formula & symmetry & theory & E$_f$ [eV per atom] \\
\hline
Y$_2$Zr$_3$Sn$_4$ & P2$_1$/c & DFT (r2SCAN) & -0.8 \\
Ba$_3$Au$_2$Zn$_2$Sb$_4$ & P$\bar{3}$m1 & r2SCAN+rVV10 & -0.8 \\
Sc$_2$Mg$_3$AgAu$_2$ & P$\bar{4}$m2 & DFT (r2SCAN) & -0.5 \\
ZrCrGe & Pnma & DFT (r2SCAN) & -0.6 \\
Ag3InF6 & P21/c & DFT (r2SCAN) & -1.8 \\
RbPuO$_3$(SeO$_3$) & P1 & r2SCAN+U & -1.8 \\
Ba$_2$Au$_2$Zn$_{15}$ & R$\bar{3}$m & DFT (r2SCAN) & -0.2 \\
LuNiSi$_3$ & Cmmm & DFT (r2SCAN) & -0.7 \\
Ca$_3$PtSn$_3$Ge$_2$ & P$\bar{6}$2m & DFT (r2SCAN) & -0.7 \\
La$_8$Ga$_2$Bi & C2/m & DFT (r2SCAN) & -0.5 \\
GaPd2Sm & Pnma & DFT (r2SCAN) & -0.9 \\
FeSbS & Pbca & DFT (r2SCAN) & -0.2 \\